Simulation summary

| compound | space group | case | method | result |
|---|---|---|---|---|
| ordered AlAs₀.₅Sb₀.₅ | #160 | (0001) plane strained biaxially by +1.5%, remaining dimensions unchanged | DFT-PBE | calculated minimum direct band gap 0.263 eV |
| ordered Ge₀.₇₅Si₀.₂₅O₂ | #10 | at 10 gigapascals | PBE0@PBE | calculated band gap Eg 5.52 eV |